Simulation summary

At the r2SCAN meta-GGA level, the (100) surface of SnSiO4 in I-4 (5.3 Å film) shows a γ_surf of 0.66 J/m².

At the DFT (PBEsol) level, the (100) surface of PdNiSi2 in Pmn21 (10.2 Å film) shows a γ_surf of 1.79 J/m².

At the DFT (PBE) level, the (110) surface of zinc-blende SiGe in F-43m (15.7 Å film, hydrogen-capped) shows a calculated bandgap energy of 0.86 eV. In the lab, Si0.5Ge0.5 (alloy, amorphous) shows an optical gap of 1.45 eV (film, hydrogenated a-Si,Ge:H, about 50 at.% Ge, glow discharge, Tauc plot).

According to EAM (force field), the (111) facet of L12 Ag3Mg (4.8 Å film) has a γ_surf of 0.74 J/m².

At the DFT (PBE) level, the (100) facet of Pb3Se2Te in Immm, No. 71 (8.9 Å film) (remark: doubtful: the k-mesh, or the interpolation on it, may be too coarse) shows a γ_surf of 0.20 J/m².

At the PBE+D3(BJ) level, a neutral Se monovacancy (site 2 of 4) in ordered In0.25Ga0.75Se in P3m1, No. 156 (32-atom cell) shows an average nearest-neighbor outward relaxation at the defect site of -0.169 Å and a maximum host-atom displacement of 0.171 Å.

At the PBE+D3(BJ) level, NbSnSe2S2 in P2/m, No. 10 shows an atomic volume of 22.6 Å^3/atom.

At the r2SCAN meta-GGA level, the (001) facet of yttrium boride (YB12) in Fm-3m, No. 225 (11.2 Å film) shows a calculated bandgap energy of 0.00 eV. When bulk YB12 (Fm-3m) is measured, the band gap is 0 eV (a metal, no gap).

At the DFT (PBEsol) level, the (111) surface of Sr2CoH6 in Fm-3m (12.9 Å film) shows a near-Fermi-level density of states (DOS, window half-width ≈ 0.2 eV) of 0.195 states/eV per atom.

At the DFT (PBE) level, the neutral Cu interstitial in Ge (32-atom cell) shows a maximum host-atom displacement of 0.060 Å.

According to DFT (PBE), the Ni-Sn compound Ni3Sn2 in Pnma, No. 62 has an atomic volume of 15.4 Å^3/atom.

According to DFT (PBEsol), a two-dimensional (2D) nanosheet of ordered NiGaS2Br1.5Cl0.5 (remark: doubtful) has a spin polarisation in the vicinity of the Fermi level of 5.48 %.

At the DFT (PBE) level, Cu at the Zn position in cadmium mercury zinc sulfide (CdHgZnS3) in P3m1, No. 156 (under +2% of biaxial strain in the (0001) plane (on the ordered crystal's own axes), 1 in 4) (remark: doubtful) shows a total spin magnetic moment of the cell of 0.445 μ_B and a highest spin moment of any atom of 0.161 μ_B.

According to revPBE, the (110) facet of magnesium oxide (MgO) (4.5 Å film) (remark: doubtful: it includes the strain energy of another functional's geometry) has a γ_surf of 2.12 J/m². In the lab, MgO (Fm-3m) shows a mean surface energy of 1 J/m² (298 K).

At the SevenNet-l3i5 (machine-learned potential) level, Nb at the Ti position in ordered Hf0.5Ti0.5O2 in Pmc21, No. 26 (1 in 4) shows an energy of substitution of 1.45 eV.

According to DFT-LDA, a neutral Au monovacancy (site 4 of 4) in Au-Ag compound Au3Ag in R-3m, No. 166 (32-atom cell, Au-rich) (remark: doubtful: it includes the strain energy of another functional's geometry) has a formation enthalpy of 0.64 eV.